formula; system; method; remark; result
freestanding anatase (I41/amd) TiO2 (101) slab with 4 cation layers; 2×1 cell, with 2 H2O taken up on each face per 39 Å² cell; r²SCAN+rVV10; "not checked against measurements; sensitive to the arrangement of H; the k-mesh can miss a band edge"; electron affinity (from the bulk band edge, mean of both faces) 4.09 eV
a free-standing (101) film of 8 cation layers cut from polar orthorhombic (Pca21) HfO2; polar axis c, at +1.5% biaxial strain, with 1 × (OH⁻ added on the positive face and H⁺ added on the negative face) per 37 Å² cell; one-shot HSE06 on r²SCAN+rVV10 orbitals and geometries; "not checked against measurements; sensitive to the arrangement of H; the k-mesh can miss a band edge"; "electron affinity (from the bulk band edge, polarization's positive face) 2.28 eV; electron affinity (from the bulk band edge, polarization's negative face) 0.64 eV"
a free-standing (110) film of 8 cation layers cut from monoclinic (P21/c) Hf0.5Zr0.5O2; Hf and Zr in alternate planes, at -3% biaxial strain, bare; one-shot HSE06 on r²SCAN+rVV10 orbitals and geometries; "not checked against measurements; the k-mesh can miss a band edge"; "electron affinity (from the bulk band edge, face with the higher vacuum level) 1.19 eV; electron affinity (from the bulk band edge, face with the lower vacuum level) 1.13 eV"
isolated slab with 8 metal-atom layers built from bulk P21/c ZrO2 in the (111) orientation; with 4 H2O taken up on each face per 49 Å² cell; one-shot HSE06 on r²SCAN+rVV10 orbitals and geometries; "not checked against measurements; sensitive to the arrangement of H; the k-mesh can miss a band edge"; electron affinity (from the bulk band edge, mean of both faces) 1.83 eV
free-standing (100) film of 6 cation layers cut from body-centred tetragonal (P42/mnm) GaN; indexed on a 5.5 × 5.5 × 3.2 Å cell, 2×1 cell, with 2 HF taken up on each face per 35 Å² cell; one-shot HSE06 on r²SCAN+rVV10 orbitals and geometries; "not checked against measurements; sensitive to the arrangement of H; the k-mesh can miss a band edge"; electron affinity (from the bulk band edge, mean of both faces) 5.48 eV
freestanding (001)-oriented rutile SnO2 (P42/mnm) film 5 cation layers thick; bare; one-shot HSE06 on r²SCAN+rVV10 orbitals and geometries; "not checked against measurements; a one-shot gap may be too wide; the k-mesh can miss a band edge"; "electron affinity (mean of both faces) 5.35 eV; calculated band gap (counting any surface states) 2.2 eV"
a free-standing (0001) film of 6 cation layers cut from wurtzite (P63mc) AlN; 2×2 cell, with 2 × (Cl⁻ added on the positive face and H⁺ added on the negative face) per 33 Å² cell; HSE06 on r²SCAN+rVV10 geometries; "not checked against measurements; sensitive to the arrangement of H; the k-mesh can miss a band edge"; "electron affinity (from the bulk band edge, polarization's positive face) 1.14 eV; electron affinity (from the bulk band edge, polarization's negative face) 2.24 eV"
free-standing (110) film of 3 cation layers cut from zinc blende (F-43m) ZnO; indexed on a 4.5 × 4.5 × 4.5 Å cell, bare; HSE06 on r²SCAN+rVV10 geometries; "not checked against measurements; the k-mesh can miss a band edge"; electron affinity (from the bulk band edge, mean of both faces) 4.31 eV
free-standing (01-11) film of 6 cation layers cut from hexagonal (P-3m1) La2O3; indexed on a 3.9 × 3.9 × 6.1 Å cell, 2×1 cell, with 3 × (O replaced by NH) on each face per 55 Å² cell; one-shot HSE06 on r²SCAN+rVV10 orbitals and geometries; "not checked against measurements; sensitive to the arrangement of H; the k-mesh can miss a band edge"; electron affinity (from the bulk band edge, mean of both faces) 0.41 eV